Simulation summary

formula, method, remark, "E_ad, free-atom reference (negative for exothermic adsorption) [eV]"
isolated Ru adatom on Cu(100) whose top layer contains Zn at a fraction of 1/4, r²SCAN+rVV10, this method missed its lab check on metal adatoms; the added element's arrangement is assumed, -3.900